First-principles data

formula; case; theory; remark; result
amorphous In2O3; "O atom (neighbours In at 2.05 Å (which has 5 O), In at 2.09 Å (5 O), In at 2.17 Å (5 O); 2.78 Å from the defect) at an O vacancy (charge +2; the missing O was bonded to 4 In; nearest metals In at 2.1 Å, In at 2.2 Å, In at 2.9 Å, In at 3.0 Å and In at 3.9 Å), 1 eV broadening, energy scale calibrated to ZnO's measured peak"; LAK with a full core hole on r2SCAN geometries; "such values missed their lab check; a learned potential made the glass"; "onset energy of the oxygen K-edge NEXAFS spectrum at the 0.25 Mb level 531.18 eV; O K-edge absorption centroid position in the 528–548 eV window 538.21 eV; photon energy of the 1st of 4 absorption maxima at the oxygen K edge 532.8 eV; energy position of oxygen K-edge XANES peak 2 of 4 537.5 eV; photon energy at the 3rd of 4 O K-edge absorption maxima 540.1 eV; 4th peak energy in O K-XANES (of 4 peaks) 542.5 eV"
amorphous InGaZnO4 (cooled at 3 K/ps); O atom (neighbours Ga at 1.83 Å (which has 4 O), Ga at 1.93 Å (5 O), Zn at 2.04 Å (4 O)), defect-free, quenched sample 4, 1 eV broadening, energy scale calibrated to ZnO's measured peak; r2SCAN with half a core hole; "such values missed their lab check; a learned potential made the glass"; "onset energy of the oxygen K-edge NEXAFS spectrum at the 0.25 Mb level 532.43 eV; O K-edge absorption centroid position in the 528–548 eV window 539.06 eV; photon energy of the 1st of 4 absorption maxima at the oxygen K edge 534.5 eV; energy position of oxygen K-edge XANES peak 2 of 4 537.1 eV; photon energy at the 3rd of 4 O K-edge absorption maxima 540.0 eV; 4th peak energy in O K-XANES (of 4 peaks) 545.0 eV"
amorphous In-Ga-Zn oxide (In:Ga:Zn = 5:1:6); O atom (neighbours Zn at 1.87 Å (which has 4 O), Zn at 1.87 Å (4 O), Zn at 1.93 Å (4 O)), defect-free, quenched sample 3, 1 eV broadening, energy scale calibrated to ZnO's measured peak; r2SCAN with half a core hole; "such values missed their lab check; a learned potential made the glass"; "onset energy of the oxygen K-edge NEXAFS spectrum at the 0.25 Mb level 531.38 eV; O K-edge absorption centroid position in the 528–548 eV window 538.97 eV; photon energy of the 1st of 3 absorption maxima at the oxygen K edge 536.4 eV; energy position of oxygen K-edge XANES peak 2 of 3 542.3 eV; photon energy at the 3rd of 3 O K-edge absorption maxima 546.1 eV"
amorphous indium gallium oxide with an atomic In:Ga ratio of 3:1; O atom (neighbours Ga at 1.82 Å (which has 4 O), In at 2.13 Å (6 O), In at 2.28 Å (6 O)), sample 3, generated by quenching, no defect introduced, smeared by 1 eV, energy axis anchored to the peak position measured for ZnO; r2SCAN with a full core hole; "such values missed their lab check; a learned potential made the glass"; "onset energy of the oxygen K-edge NEXAFS spectrum at the 0.25 Mb level 531.93 eV; O K-edge absorption centroid position in the 528–548 eV window 538.41 eV; photon energy of the 1st of 3 absorption maxima at the oxygen K edge 534.1 eV; energy position of oxygen K-edge XANES peak 2 of 3 537.2 eV; photon energy at the 3rd of 3 O K-edge absorption maxima 544.7 eV"
amorphous mixed oxide of indium, gallium and zinc in the atomic proportions 2:1:2; O atom (neighbours Ga at 1.91 Å (which has 5 O), Zn at 1.94 Å (4 O), In at 2.07 Å (6 O)), sample 1, generated by quenching, no defect introduced, smeared by 1 eV, energy axis anchored to the peak position measured for ZnO; r2SCAN with a full core hole; "such values missed their lab check; a learned potential made the glass"; "onset energy of the oxygen K-edge NEXAFS spectrum at the 0.25 Mb level 531.76 eV; O K-edge absorption centroid position in the 528–548 eV window 538.78 eV; photon energy of the 1st of 3 absorption maxima at the oxygen K edge 533.8 eV; energy position of oxygen K-edge XANES peak 2 of 3 537.5 eV; photon energy at the 3rd of 3 O K-edge absorption maxima 543.5 eV"
amorphous mixed oxide of indium, gallium and zinc in the atomic proportions 1:3:2; "O atom (of a hydroxyl; neighbours Ga at 2.05 Å (which has 5 O), In at 2.28 Å (5 O), In at 2.34 Å (6 O); H at 0.991 Å; 0.99 Å from the defect) at interstitial H (charge +1; as a hydroxyl; nearest metals Ga at 2.4 Å, Zn at 2.6 Å, In at 2.6 Å, Ga at 2.7 Å and Zn at 2.9 Å), spectral broadening 1 eV, measured ZnO peak used as the energy calibration standard"; r2SCAN with half a core hole; "such values missed their lab check; a learned potential made the glass"; "onset energy of the oxygen K-edge NEXAFS spectrum at the 0.25 Mb level 533.31 eV; O K-edge absorption centroid position in the 528–548 eV window 540.02 eV; photon energy of the 1st of 4 absorption maxima at the oxygen K edge 536.3 eV; energy position of oxygen K-edge XANES peak 2 of 4 539.8 eV; photon energy at the 3rd of 4 O K-edge absorption maxima 541.3 eV; 4th peak energy in O K-XANES (of 4 peaks) 542.9 eV"
amorphous mixed oxide of indium, gallium and zinc in the atomic proportions 1:1:2; O atom (of those within 4 Å) whose 1s level changes most at an O vacancy (charge 0); r2SCAN with a full core hole; "such values missed their lab check; a learned potential made the glass; some sites may ionize in a larger cell; some sites aren't minima in HSE06; some sites include a lasting rearrangement of the glass"; "⟨E_onset⟩ of the O K edge (mean of 16 sites, σ_abs = 0.25 Mb, broadening 1 eV, aligned to exp. ZnO peak) 531.87 eV; O K-edge XANES onset energy (minimum across 16 sites, 0.25 Mb cross-section criterion, 1 eV broadening, energy scale aligned with the measured ZnO peak) 530.80 eV; maximum O K-edge absorption onset over 16 sites (cross-section threshold 0.25 Mb, 1 eV broadening, calibrated to the measured ZnO peak) 532.63 eV; 1σ scatter of the O K-edge XAS onset over 16 sites 0.47 eV; center of gravity of the O K-edge absorption from 528 to 548 eV (mean of 16 sites, 1 eV broadening, energy scale calibrated to the measured ZnO peak) 538.46 eV; min E_centroid across 16 sites for O K-edge XAS (528–548 eV, 1 eV broadening, calibrated on the measured ZnO peak) 538.15 eV"
amorphous mixed oxide of indium, gallium and zinc in the atomic proportions 2:1:1; O atom (neighbours Zn at 1.96 Å (which has 4 O), Zn at 1.99 Å (4 O), In at 2.15 Å (6 O), In at 2.16 Å (6 O)), lower-energy rearrangement of defect-free quenched sample 4, with a broadening of 1 eV, photon energies calibrated to the peak measured for ZnO; r2SCAN with a full core hole; "such values missed their lab check; a learned potential made the glass"; "onset energy of the oxygen K-edge NEXAFS spectrum at the 0.25 Mb level 532.04 eV; O K-edge absorption centroid position in the 528–548 eV window 538.46 eV; photon energy of the 1st of 4 absorption maxima at the oxygen K edge 533.8 eV; energy position of oxygen K-edge XANES peak 2 of 4 535.6 eV; photon energy at the 3rd of 4 O K-edge absorption maxima 539.8 eV; 4th peak energy in O K-XANES (of 4 peaks) 546.3 eV"
amorphous mixed oxide of indium, gallium and zinc in the atomic proportions 1:1:4; O atom (neighbours Ga at 1.87 Å (which has 4 O), Ga at 2.01 Å (5 O), Zn at 2.06 Å (4 O), Zn at 2.08 Å (4 O)), sample 2, generated by quenching, no defect introduced, smeared by 1 eV, energy axis anchored to the peak position measured for ZnO; r2SCAN with half a core hole; "such values missed their lab check; a learned potential made the glass"; "onset energy of the oxygen K-edge NEXAFS spectrum at the 0.25 Mb level 532.98 eV; O K-edge absorption centroid position in the 528–548 eV window 538.89 eV; position of the only O K-edge absorption peak 537.2 eV"
amorphous In-Ga-Zn oxide (In:Ga:Zn = 10:1:1); O atom (neighbours In at 2.08 Å (which has 5 O), In at 2.14 Å (6 O), In at 2.25 Å (6 O)), defect-free, quenched sample 4, 1 eV broadening, energy scale calibrated to ZnO's measured peak; LAK with a full core hole on r2SCAN geometries; "such values missed their lab check; a learned potential made the glass"; "onset energy of the oxygen K-edge NEXAFS spectrum at the 0.25 Mb level 530.47 eV; O K-edge absorption centroid position in the 528–548 eV window 538.27 eV; photon energy of the 1st of 2 absorption maxima at the oxygen K edge 532.1 eV; energy position of oxygen K-edge XANES peak 2 of 2 538.7 eV"
amorphous Ga₂O₃ (a-Ga₂O₃); O atom (neighbours Ga at 1.87 Å (which has 4 O), Ga at 1.89 Å (5 O), Ga at 2.07 Å (6 O), Ga at 2.32 Å (5 O)), sample 4, generated by quenching, no defect introduced, smeared by 1 eV, energy axis anchored to the peak position measured for ZnO; LAK with a full core hole on r2SCAN geometries; "such values missed their lab check; a learned potential made the glass"; "onset energy of the oxygen K-edge NEXAFS spectrum at the 0.25 Mb level 532.72 eV; O K-edge absorption centroid position in the 528–548 eV window 538.89 eV; photon energy of the 1st of 3 absorption maxima at the oxygen K edge 534.4 eV; energy position of oxygen K-edge XANES peak 2 of 3 537.6 eV; photon energy at the 3rd of 3 O K-edge absorption maxima 540.6 eV"
amorphous mixed oxide of indium, gallium and zinc in the atomic proportions 2:2:1; hydroxyl's O at interstitial H (charge +1); r2SCAN with half a core hole; "such values missed their lab check; a learned potential made the glass; some sites include a lasting rearrangement of the glass"; "⟨E_onset⟩ of the O K edge (mean of 16 sites, σ_abs = 0.25 Mb, broadening 1 eV, aligned to exp. ZnO peak) 533.71 eV; O K-edge XANES onset energy (minimum across 16 sites, 0.25 Mb cross-section criterion, 1 eV broadening, energy scale aligned with the measured ZnO peak) 532.64 eV; maximum O K-edge absorption onset over 16 sites (cross-section threshold 0.25 Mb, 1 eV broadening, calibrated to the measured ZnO peak) 535.08 eV; 1σ scatter of the O K-edge XAS onset over 16 sites 0.58 eV; ⟨E_onset⟩ of O K-edge XAS over the 3 sites bound to 1 Ga and 1 Zn (σ = 0.25 Mb, 1 eV smearing, energy scale set by the measured ZnO peak) 534.01 eV; ⟨E_onset⟩ of O K-edge XAS over the 3 sites bound to 1 In and 1 Ga (σ = 0.25 Mb, 1 eV smearing, energy scale set by the measured ZnO peak) 533.61 eV"